{"formula": "OH⁻ attack on the H-rich nitride or polysilazane model cluster SiH2(NH2)-NHSiH3 in water with rupture of the Si–N bond", "case": "extra explicit waters: 3, etchant: 1 M, mechanism: associative", "xc": "LC-ωPBE-D3(BJ)/SMD//B3LYP-D4", "remark": "this method missed its lab check; ωB97M-V's Si-N barriers are far below those from measured etch rates", "Gibbs free energy of activation ΔG‡ at 25 °C for the greatest climb from the reactants or any previously reached minimum [kJ mol⁻¹]": 54.4, "log10 k (Eyring, per bond, k in s⁻¹, 25 °C, 1 M etchant)": 3.3}
{"formula": "Ta(HBr)(NH)Br3 adsorbed on N-terminated ε-TaN(10-11)", "xc": "rev-vdW-DF2", "shortest Ta–N bond length between adsorbate and surface [Å]": 1.98, "shortest bond from adsorbate Ta to surface Ta [Å]": 2.79, "shortest Br–Ta bond length between adsorbate and surface [Å]": 2.70, "shortest N–Ta bond length between adsorbate and surface [Å]": 2.18, "maximum Ta-Br bond length within the adsorbate [Å]": 2.88, "Br–H bond length in the adsorbate [Å]": 1.46}
{"formula": "gaseous S(OH)2", "case": "name: dihydroxosulfur", "xc": "ωB97M-V without VV10//ωB97X-D3(BJ)", "magnitude of the dipole moment [D]": 0.61}
{"formula": "TiNiAs", "sg": "#62", "case": "r2SCAN-optimized geometry with lattice parameters b < a < c", "xc": "r2SCAN + spin-orbit coupling + Boltzmann transport with a constant mean free path", "remark": "the same calculation in r2SCAN missed its lab check", "Hall carrier concentration n_H at 295 K (from the magnitude of the mean R_H) [×10²² cm⁻³]": 5.14, "Hall mobility per nanometre of carrier mean free path (T = 295 K) [cm²/(V s)]": 0.567}
{"formula": "Pmn21-HfO2 (polar orthorhombic) as a freestanding (011) slab 2 cation layers thick", "case": "planes indexed in a 3.4 Å × 5.1 Å × 3.8 Å cell, no surface passivation, +/− faces refer to the polarization as cleaved", "xc": "HSE06 on r2SCAN+rVV10 geometries", "remark": "not checked against measurements; the film left that phase as it relaxed, and what it became depends on the search; the k-mesh can miss a band edge", "ionisation energy E_I on the P+ side [eV]": 7.48, "ionization potential (IP) of the negative polar face [eV]": 7.48, "electron affinity (EA) on the face with positive polarisation charge [eV]": 2.03, "electron affinity of the negative polar surface [eV]": 2.03, "theoretical band gap (counting any surface states) [eV]": 5.5}
{"formula": "Ru(cyclo[CCHCHCHCH]) adsorbed on Ru(0001) precovered with 3.9 O per nm²", "case": "in-plane cell area 1.02 nm²", "xc": "rev-vdW-DF2", "remark": "this method missed its lab check on clean surfaces", "formation energy relative to Ru(s), CH4(g) and H2(g) [eV]": 6.37, "adsorption energy difference from the bare surface (positive if weaker) [eV]": 0.98}
{"formula": "reactant complex of the gas-phase addition Ta((CH3)3CN)(N(CH3)2)3 + BH3 → TaH(BH2NC(CH3)3)(N(CH3)2)3", "case": "S = 0", "xc": "ωB97M-V//ωB97X-D3(BJ)", "remark": "not checked against measurements", "298 K enthalpy referenced to the isolated reactants [kJ mol⁻¹]": -189.7}
{"formula": "the gas-phase reaction GeBr2 → GeBr + Br", "xc": "PBE0-D3(BJ)", "r(Ge-Br), leaving ligand, reactant geometry [Å]": 2.337, "total bond order to the leaving ligand (Wiberg-Mayer analysis)": 1.11, "relaxed force constant of the dissociating bond [N/m]": 178, "Bader charge of the leaving ligand in the reactant [e]": -0.49, "D_e to unrelaxed fragments [kJ mol⁻¹]": 357}
{"formula": "diamond cubic silicon", "sg": "#227", "case": "Ge interstitial (Ge_i), charge +1, spin 1/2, about C3v symmetry, nucleus: Si with 4 Si at 2.35 to 2.38 Å, 5.09 Å from the atom with the most spin", "xc": "DD-PBE0 on HSE06 geometries", "remark": "this charge is never the stable one; probably depends on the cell's size", "atomic spin population (Voronoi partitioning) [electrons]": 0.028}
{"formula": "bare Mo(110) surface", "case": "ordered monolayer of the phosphonic acid C10H6F17O3P (R-PO(OH)2 → RPO3H* + ½ H2, R = 1H,1H,2H,2H-perfluorodecyl)", "xc": "BEEF-vdW on rev-vdW-DF2 geometries", "remark": "this kind of calculation missed its lab check", "grafting density σ with minimum energy per molecule (σ = 2.38, 2.86 or 3.58) [molecules/nm²]": 3.58}
{"formula": "SiI3OC(CH3)(CHC(CH3)(O)) adsorbed on Co/Si-terminated CoSi2(110)", "xc": "optB88-vdW//rev-vdW-DF2", "remark": "the same calculation in rev-vdW-DF2 missed its lab check on binding energies; a lower, chelated state may have been missed", "harmonic Gibbs free energy of adsorption at 10 Pa and 200 °C [eV]": -0.57, "harmonic Gibbs free energy of adsorption at 10 Pa and 300 °C [eV]": -0.23, "harmonic Gibbs free energy of adsorption at 10 Pa and 400 °C [eV]": 0.11}
{"formula": "alpha-germanium telluride", "sg": "#160", "case": "Sr replacing Ge (Sr_Ge)", "xc": "r2SCAN+rVV10", "Q_Bader(Sr), q = 0 [e]": 1.41}